La4Co4Ga (C2/m)
functional: r²SCAN
mean Bader charge (La): 1.06 e
mean Bader charge (Co): -0.90 e
mean Bader charge (Ga): -0.64 e

ScMg2Ag (Cmcm)
functional: r²SCAN
mean Bader charge (Sc): 1.29 e
mean Bader charge (Ag): -3.06 e

Ni19Si12 (C2)
functional: r²SCAN
mean Bader charge (Ni): -0.34 e
mean Bader charge (Si): 0.54 e

CuCrHfSe4 (Imma)
functional: r²SCAN
mean Bader charge (Cu): 0.48 e
mean Bader charge (Cr): 1.27 e
mean Bader charge (Hf): 2.10 e
mean Bader charge (Se): -0.96 e

Ti2FeGa2 (I41/amd)
functional: r²SCAN
mean Bader charge (Ti): 1.23 e
mean Bader charge (Fe): -1.02 e
mean Bader charge (Ga): -0.72 e

CeTh3S8 (I4/mmm)
functional: r²SCAN
mean Bader charge (Ce): 2.01 e
mean Bader charge (Th): 2.41 e
mean Bader charge (S): -1.16 e

CsBiP2S6 (P2_1)
functional: r2SCAN+rVV10
mean Bader charge (Cs): 0.83 e
mean Bader charge (Bi): 1.44 e
mean Bader charge (P): 1.36 e
mean Bader charge (S): -0.83 e

RbKFe2Cl8 (C2/m)
functional: r2SCAN+U+rVV10
mean Bader charge (Rb): 0.89 e
mean Bader charge (K): 0.89 e
mean Bader charge (Fe): 1.62 e
mean Bader charge (Cl): -0.63 e

YCuSi (P6_3/mmc)
functional: r²SCAN
mean Bader charge (Y): 1.75 e
mean Bader charge (Cu): -0.65 e
mean Bader charge (Si): -1.09 e

Ba3Rh2O9 (R-3c)
functional: r²SCAN
mean Bader charge (Ba): 1.64 e
mean Bader charge (Rh): 1.88 e
mean Bader charge (O): -0.97 e

NbOCl2 (C2/m)
functional: r2SCAN+rVV10
mean Bader charge (Nb): 2.28 e
mean Bader charge (O): -1.13 e
mean Bader charge (Cl): -0.58 e

Rh4ZnGa3 (R-3m)
functional: r²SCAN
mean Bader charge (Rh): -0.63 e
mean Bader charge (Zn): 0.53 e
mean Bader charge (Ga): 0.67 e